First-principles data

According to binary-encounter-Bethe (BEB) theory on G0W0 levels//ωB97X-D3(BJ), gaseous WF6(SMe2) (name: (dimethyl sulfide)hexafluorotungsten) (remark: not checked against measurements) has a peak total electron-impact ionization cross section of 20.3 Å² and an electron energy at the peak of the ionization cross section of 97 eV. At the binary-encounter-Bethe (BEB) theory on G0W0 levels//ωB97X-D3(BJ) level, gaseous WF5(OSiMe3) (name: pentafluoro(trimethylsiloxo)tungsten) (remark: not checked against measurements) shows a peak total electron-impact ionization cross section of 22.8 Å² and an electron energy at the peak of the ionization cross section of 94 eV. At the binary-encounter-Bethe (BEB) theory on G0W0 levels//ωB97X-D3(BJ) level, gaseous AlCpH2 (name: (cyclopentadienyl)dihydridoaluminium) (remark: this method missed its lab check) shows a peak total electron-impact ionization cross section of 15.7 Å². At the binary-encounter-Bethe (BEB) theory on G0W0 levels//ωB97X-D3(BJ) level, gaseous GaOI (name: iodooxogallium) (remark: this method missed its lab check) shows a peak total electron-impact ionization cross section of 9.58 Å². At the binary-encounter-Bethe (BEB) theory on G0W0 levels//ωB97X-D3(BJ) level, gaseous SnOF (name: fluorooxotin) (remark: this method missed its lab check) shows a peak total electron-impact ionization cross section of 6.37 Å². At the binary-encounter-Bethe (BEB) theory on G0W0 levels//ωB97X-D3(BJ) level, gaseous ZrS (name: zirconium monosulfide) (remark: not checked against measurements; a ground state's spin is unsure; spin-contaminated) shows a peak total electron-impact ionization cross section of 11.3 Å² and an electron energy at the peak of the ionization cross section of 50 eV. At the binary-encounter-Bethe (BEB) theory on G0W0 levels//ωB97X-D3(BJ) level, gaseous W(SiMe3)F5 (name: pentafluoro(trimethylsilyl)tungsten) (remark: not checked against measurements) shows a peak total electron-impact ionization cross section of 22.2 Å² and an electron energy at the peak of the ionization cross section of 90 eV. At the binary-encounter-Bethe (BEB) theory on G0W0 levels//ωB97X-D3(BJ) level, gaseous Se(OEt) (name: ethoxoselenium) (remark: this method missed its lab check) shows a peak total electron-impact ionization cross section of 11.7 Å². According to binary-encounter-Bethe (BEB) theory on G0W0 levels//ωB97X-D3(BJ), gaseous Zn(nBu) (name: butylzinc) (remark: this method missed its lab check) has a peak total electron-impact ionization cross section of 15.3 Å². At the binary-encounter-Bethe (BEB) theory on Hartree-Fock orbitals with an ωB97M-V threshold level, gaseous AlH(OMe)2 (name: hydridodimethoxoaluminium) (remark: this method missed its lab check) shows a peak total electron-impact ionization cross section of 11.4 Å². At the binary-encounter-Bethe (BEB) theory on Hartree-Fock orbitals with an ωB97M-V threshold level, gaseous GaH3(PH3) (name: trihydrido(phosphine)gallium) (remark: this method missed its lab check) shows a peak total electron-impact ionization cross section of 9.11 Å². According to binary-encounter-Bethe (BEB) theory on G0W0 levels//ωB97X-D3(BJ), gaseous ZnF (name: zinc monofluoride) (remark: this method missed its lab check) has a peak total electron-impact ionization cross section of 4.59 Å².